DFT results

rev-vdW-DF2 predicts that substitutional S on the Si site 0.5 Å below the Si/Ti-terminated C54-TiSi₂(131) surface (lattice parameters a < b < c) (remark: run without spin, though it may be magnetic) has a Δz of S from the topmost clean-surface atoms (positive outward) of -0.42 Å, an off-site displacement of S of 0.15 Å, a r(S–nearest Ti) of 2.48 Å, a r(S–nearest Si) of 2.61 Å, a S Bader charge of -1.03 e and a largest host-lattice atomic displacement u_max of 0.20 Å.